Calculated properties

According to r2SCAN, trigonal ScCsSe2O8 (space group P-3m1, no. 164) has a ρ_calc of 3.404 g/cc, an average nearest-neighbor distance of 1.814 Å, a unit cell dimension a of 5.543 Å, a unit-cell edge length c of 8.502 Å and a mean Cs-site bond distance (CN = 12) of 3.355 Å. At the PBEsol level, NaCd2InS4 (space group Pmm2) shows a ρ_calc of 3.975 g/cc and an average nearest-neighbor distance of 2.468 Å. According to PBEsol, orthorhombic Cu5Co6Ga (space group Cmmm, no. 65) has a ρ_calc of 9.268 g/cc, an average nearest-neighbor distance of 2.451 Å, a unit cell dimension a of 3.486 Å, a b of 10.39 Å, a unit-cell edge length c of 7.328 Å and a mean Cu-site bond distance (CN = 8) of 2.485 Å. According to r2SCAN, ScAsRu2O6 (space group C2/m) has a ρ_calc of 6.229 g/cc, an average nearest-neighbor distance of 2.027 Å, a unit cell dimension a of 4.817 Å, a b of 6.149 Å, a unit-cell edge length c of 7.609 Å and a conventional-cell β of 98.47 °. According to r2SCAN, BaAuO2 (space group Cmmm) (remark: doubtful: two programs disagree under PBEsol) has a ρ_calc of 8.560 g/cc, an average nearest-neighbor distance of 2.224 Å and a unit-cell edge length c of 3.422 Å. According to r2SCAN, tetragonal Rh4Pd5 (space group I4/mmm, no. 139) has a ρ_calc of 12.07 g/cc, an average nearest-neighbor distance of 2.715 Å, a unit cell dimension a of 8.205 Å, a unit-cell edge length c of 3.856 Å and a mean Pd-site bond distance (CN = 12) of 2.735 Å. According to rVV10, trigonal Ti2MoSe2Te4 (space group P3m1, no. 156) has a ρ_calc of 6.037 g/cc, an average nearest-neighbor distance of 2.730 Å, a unit cell dimension a of 3.637 Å, a unit-cell edge length c of 20.65 Å and a mean Ti-site bond distance (CN = 6) of 2.711 Å. According to r2SCAN+rVV10, trigonal VSn2PtTe8 (space group P-3m1, no. 164) has a ρ_calc of 7.210 g/cc, an average nearest-neighbor distance of 2.839 Å, a unit cell dimension a of 4.074 Å, a unit-cell edge length c of 24.10 Å and a mean Te-site bond distance (CN = 3) of 2.841 Å. At the r2SCAN level, hexagonal U2Hf (space group P6/mmm, no. 191) shows a ρ_calc of 17.83 g/cc, an average nearest-neighbor distance of 2.863 Å, a unit cell dimension a of 4.914 Å, a unit-cell edge length c of 2.915 Å and a mean Hf-site bond distance (CN = 14) of 3.150 Å. At the PBEsol level, tetragonal CuAl2O4 (space group P-42m, no. 111) shows a ρ_calc of 3.692 g/cc, an average nearest-neighbor distance of 1.805 Å, a unit cell dimension a of 4.251 Å, a unit-cell edge length c of 4.519 Å and a mean Cu-site bond distance (CN = 4) of 1.967 Å. In experiments on CuAl2O4 (Fd-3m), the density is 4532 kg/m³ (293 K). At the r2SCAN+D3(BJ) level, trigonal TiSn4S4Se6 (space group P3m1, no. 156) shows a ρ_calc of 5.152 g/cc, an average nearest-neighbor distance of 2.617 Å, a unit cell dimension a of 3.715 Å and a mean Ti-site bond distance (CN = 6) of 2.541 Å. At the HSE06+D3 level, YOBr (space group R-3m) shows a ρ_calc of 4.853 g/cc, an average nearest-neighbor distance of 2.478 Å, a unit cell dimension a of 3.811 Å, a unit-cell edge length c of 30.16 Å and a mean Br-site bond distance (CN = 3) of 2.918 Å. According to r2SCAN, Ni3CuAl4 (space group P2/m) has a ρ_calc of 5.927 g/cc, an average nearest-neighbor distance of 2.467 Å, a unit cell dimension a of 4.112 Å, a b of 2.835 Å, a unit-cell edge length c of 8.472 Å and a conventional-cell β of 99.59 °. At the r2SCAN level, rhombohedral Mg4RhPd2Ag (space group R-3m, no. 166) shows a ρ_calc of 6.805 g/cc, an average nearest-neighbor distance of 2.688 Å, a unit cell dimension a of 4.478 Å, a unit-cell edge length c of 21.96 Å and a mean Pd-site bond distance (CN = 14) of 2.926 Å. According to r2SCAN, monoclinic Sc4ZrN (space group C2/c, no. 15) has a ρ_calc of 3.901 g/cc, an average nearest-neighbor distance of 2.384 Å, a unit cell dimension a of 14.55 Å, a b of 5.691 Å, a unit-cell edge length c of 6.100 Å and a conventional-cell β of 106.0 °. According to r2SCAN, tetragonal MgZr2ScRu2 (space group P4/mmm, no. 123) has a ρ_calc of 6.703 g/cc and an average nearest-neighbor distance of 2.827 Å. According to r2SCAN, orthorhombic Al5N2PAs2 (space group Imm2, no. 44) has a ρ_calc of 3.475 g/cc, an average nearest-neighbor distance of 2.090 Å, a unit cell dimension a of 3.585 Å, a b of 18.59 Å, a unit-cell edge length c of 4.929 Å and an average distance from the Al site to its first coordination shell of 2.113 Å. At the r2SCAN level, rhombohedral In2PbFeCl6 (space group R-3, no. 148) shows a ρ_calc of 4.152 g/cc, an average nearest-neighbor distance of 2.649 Å, a unit cell dimension a of 7.578 Å, a unit-cell edge length c of 17.02 Å and a mean Fe-site bond distance (CN = 6) of 2.466 Å. At the PBEsol level, tetragonal LiHg2TlO4 (space group I-42m, no. 121) shows a ρ_calc of 9.023 g/cc, an average nearest-neighbor distance of 2.080 Å, a unit cell dimension a of 4.873 Å, a unit-cell edge length c of 10.49 Å and a mean O-site bond distance (CN = 4) of 2.170 Å. According to r2SCAN, tetragonal HfCoIn5 (space group P4/mmm, no. 123) has a ρ_calc of 9.303 g/cc, an average nearest-neighbor distance of 2.793 Å, a unit cell dimension a of 4.466 Å, a unit-cell edge length c of 7.262 Å and a mean Co-site bond distance (CN = 8) of 2.660 Å. According to PBEsol, orthorhombic PtSi (space group Pmmn, no. 59) has a ρ_calc of 12.75 g/cc, an average nearest-neighbor distance of 2.421 Å, a unit cell dimension a of 3.179 Å, a b of 4.441 Å, a unit-cell edge length c of 4.119 Å and a mean Pt-site bond distance (CN = 7) of 2.612 Å. As measured, PtSi (orthorhombic, Pnma) has a density of 12.47 g/cm³. According to PBEsol, cubic PuIn3 (space group Pm-3m, no. 221) (remark: not the ground state) has a ρ_calc of 10.17 g/cc, an average nearest-neighbor distance of 3.239 Å, a unit cell dimension a of 4.581 Å and a mean In-site bond distance (CN = 12) of 3.239 Å. Experimentally, it has a density of 9.9 g/cm³ (partially ordered AuCu3 type, X-ray) and a = 4.61 Å (Cu3Au type). At the r2SCAN level, orthorhombic Hf2TiCrN4 (space group Imma, no. 74) (Imma ordering, 62% unlike pairs) shows a ρ_calc of 10.18 g/cc, an average nearest-neighbor distance of 2.166 Å, a unit cell dimension a of 6.219 Å, a b of 8.761 Å and a unit-cell edge length c of 6.141 Å. At the r2SCAN level, Ta4Ga3Al (space group Pmm2) shows a ρ_calc of 12.27 g/cc, an average nearest-neighbor distance of 2.524 Å, a unit cell dimension a of 3.473 Å, a b of 3.763 Å, a unit-cell edge length c of 9.939 Å and a mean Ta-site bond distance (CN = 7) of 2.745 Å. According to r2SCAN, In4Al3P6Sb (space group R3m) has a ρ_calc of 4.087 g/cc, an average nearest-neighbor distance of 2.453 Å, a unit cell dimension a of 4.113 Å, a unit-cell edge length c of 70.55 Å and a mean P-site bond distance (CN = 4) of 2.500 Å. At the r2SCAN+rVV10 level, monoclinic AuZnI3 (space group C2/m, no. 12) (remark: doubtful: the cell's symmetry or starting geometry may have kept it from a lower structure) shows a ρ_calc of 6.024 g/cc, an average nearest-neighbor distance of 2.591 Å, a unit cell dimension a of 14.62 Å, a b of 10.80 Å, a unit-cell edge length c of 4.649 Å and a conventional-cell β of 105.1 °. At the r2SCAN level, tetragonal La2Ni3MnGa4 (space group P-4m2, no. 115) shows a ρ_calc of 7.271 g/cc, an average nearest-neighbor distance of 2.614 Å, a unit cell dimension a of 4.193 Å, a unit-cell edge length c of 10.23 Å and an average distance from the Ga site to its first coordination shell of 2.482 Å. At the PBEsol level, orthorhombic CrPSiO (space group Pmc21, no. 26) (remark: not the ground state) shows a ρ_calc of 3.266 g/cc, an average nearest-neighbor distance of 1.997 Å, a unit cell dimension a of 3.477 Å, a b of 7.907 Å, a unit-cell edge length c of 4.699 Å and a mean Cr-site bond distance (CN = 5) of 2.631 Å. According to PBEsol, orthorhombic CaCePd2As2 (space group Pmma, no. 51) has a ρ_calc of 7.398 g/cc and an average nearest-neighbor distance of 2.683 Å. According to PBEsol, tetragonal Ta3Fe2Au (space group P4/mmm, no. 123) has a ρ_calc of 15.87 g/cc, an average nearest-neighbor distance of 2.643 Å, a unit cell dimension a of 2.892 Å, a unit-cell edge length c of 10.66 Å and an average distance from the Ta site to its first coordination shell of 2.787 Å. At the PBEsol level, orthorhombic Ca2Zn4AlSi3 (space group C222, no. 21) shows a ρ_calc of 4.252 g/cc, an average nearest-neighbor distance of 2.586 Å, a b of 10.95 Å and a mean Si-site bond distance (CN = 8) of 2.682 Å. According to r2SCAN, orthorhombic MgCdNi4Ga2 (space group Cmmm, no. 65) has a ρ_calc of 8.202 g/cc, an average nearest-neighbor distance of 2.550 Å, a unit cell dimension a of 5.861 Å, a b of 5.863 Å, a unit-cell edge length c of 6.021 Å and a mean Ni-site bond distance (CN = 12) of 2.685 Å.